First-principles data

zinc-blende SiGe (F-43m), -1.5% biaxial strain in the (001) plane by Tersoff (force field) → cell volume per atom 20.9 Å^3/atom
orthorhombic B3PAs2 (Imm2), +0.8% biaxial strain in the (100) plane by PBEsol+D3(BJ) → calculated E_g 0.92 eV